First-principles data

PBEsol predicts that the band of the O-H stretch of weakly hydrogen-bonded OH bonded to Si (one mode per cell) at the reacting site after the step O-H* + O-Hf(NEtMe)3* → (O)2Hf(NEtMe)2* + HNEtMe (earlier: Hf(NEtMe)4 binds at O-H and loses NEtMe as HNEtMe) on amorphous SiO2 with 4.1 OH per nm² (1.5 nm² cell) (remark: not checked against measurements; one small patch, and a learned potential made the glass; the product may have lower forms; rough, from few k-points) has an infrared intensity per cell, sum of the two in-plane polarizations of 340 km/mol.